[r²SCAN+U+rVV10] HgVCl2 (P-3m1, trigonal): size of the spin moment per vanadium atom with spin-orbit interaction included = 2.46 μB
[DFT (r2SCAN)] ZrTaZn4 (F-43m, cubic): size of the spin moment per zirconium atom with spin-orbit interaction included = 0.33 μB, size of the spin moment per tantalum atom with spin-orbit interaction included = 0.62 μB